| crystal | symmetry | system | theory | longitudinal modulus, as AMSET was given it [GPa] |
|---|---|---|---|---|
| MgLi4SeS2 | #166 | temperature: 300, bands: hse06, carriers: holes, doping: 19 | strained cells' stresses (r²SCAN) | 90 |
| Rb2PtTe2 | Immm | temperature: 300, bands: hse06, carriers: holes, doping: 19 | strained cells' stresses (r²SCAN+rVV10) | 41 |
| NaScS2 | Fd-3m | temperature: 300, bands: hse06, carriers: holes, doping: 19 | strained cells' stresses (r²SCAN) | 119 |
| LiSr2CuN2 | C2/m | temperature: 300, bands: hse06, carriers: holes, doping: 19 | strained cells' stresses (r²SCAN+rVV10) | 91 |
| tetragonal AgI | P4/nmm | - | strained cells' stresses (r²SCAN+rVV10) | 26 |
| Be4ZnSe5 | #44 | temperature: 300, bands: hse06, carriers: holes, doping: 19 | strained cells' stresses (r²SCAN) | 142 |
| SnSe2 | Pmc21 | temperature: 300, bands: hse06, carriers: electrons, doping: 19 | strained cells' stresses (r²SCAN+rVV10) | 32 |
| CuHoS2 | #156 | temperature: 300, carriers: holes, doping: 19 | strained cells' stresses (PBEsol) | 139 |
| KNbS2 | P63/mmc | temperature: 300, bands: hse06, carriers: holes, doping: 19 | strained cells' stresses (r²SCAN) | 144 |
| YHSe | #187 | - | strained cells' stresses (r²SCAN) | 176 |
| SmAgSe2 | P3m1 | temperature: 300, carriers: holes, doping: 19 | strained cells' stresses (PBEsol) | 82 |
| Cd2CaSb2 | #164 | - | strained cells' stresses (r²SCAN+rVV10) | 78 |
| Ba2Mg2GeN4 | Ibam | temperature: 300, bands: hse06, carriers: electrons, doping: 19 | strained cells' stresses (r²SCAN) | 146 |
| ZnAg2SiS4 | #7 | temperature: 300, bands: hse06, carriers: holes, doping: 19 | strained cells' stresses (r²SCAN) | 94 |
| lead chloroiodide (PbICl) | #62 | temperature: 300, bands: hse06, carriers: holes, doping: 19 | strained cells' stresses (r²SCAN+rVV10) | 40 |
| LuAgTe2 | P3m1 | temperature: 300, bands: hse06, carriers: electrons, doping: 19 | strained cells' stresses (r²SCAN+rVV10) | 69 |
| Al2GeI2 | #119 | temperature: 300, bands: hse06, carriers: holes, doping: 19 | strained cells' stresses (r²SCAN+rVV10) | 42 |
| LiHoS2 | R-3m | temperature: 300, carriers: holes, doping: 19 | strained cells' stresses (PBEsol) | 98 |
| thallium indium selenide (TlInSe2) | #194 | temperature: 600, carriers: electrons, doping: 19 | strained cells' stresses (r²SCAN+rVV10) | 78 |
| Rb2PtS2 | Immm | temperature: 300, bands: hse06, carriers: holes, doping: 19 | strained cells' stresses (r²SCAN) | 65 |